Calculated properties

Ir$_{2}$La$_{4}$Te (R$\bar{3}$m, rhombohedral)
functional: r2SCAN+rVV10
imaginary part of the dielectric constant due to interband transitions at 0.5 eV: 65
imaginary part of the dielectric constant due to interband transitions at 0.75 eV: 31
imaginary part of the dielectric constant due to interband transitions at 1 eV: 25
imaginary part of the dielectric constant due to interband transitions at 1.25 eV: 24
imaginary part of the dielectric constant due to interband transitions at 1.5 eV: 24
imaginary part of the dielectric constant due to interband transitions at 2 eV: 7.8

PtIr$_{5}$Rh$_{4}$ (C2/m, monoclinic)
functional: DFT-r2SCAN
imaginary part of the dielectric constant due to interband transitions at 0.5 eV: 221
imaginary part of the dielectric constant due to interband transitions at 0.75 eV: 93
imaginary part of the dielectric constant due to interband transitions at 1 eV: 58
imaginary part of the dielectric constant due to interband transitions at 1.25 eV: 48
imaginary part of the dielectric constant due to interband transitions at 1.5 eV: 42
imaginary part of the dielectric constant due to interband transitions at 2 eV: 34

Sc4CNS2 (P2/m)
functional: DFT-r2SCAN
imaginary part of the dielectric constant due to interband transitions at 0.5 eV: 1.1
imaginary part of the dielectric constant due to interband transitions at 0.75 eV: 0.31
imaginary part of the dielectric constant due to interband transitions at 1 eV: 0.16
imaginary part of the dielectric constant due to interband transitions at 1.25 eV: 0.20
imaginary part of the dielectric constant due to interband transitions at 1.5 eV: 0.44
imaginary part of the dielectric constant due to interband transitions at 2 eV: 2.0

Nb3AlN (Cmcm)
functional: DFT-r2SCAN
imaginary part of the dielectric constant due to interband transitions at 3 eV: 17
imaginary part of the dielectric constant due to interband transitions at 5 eV: 9.4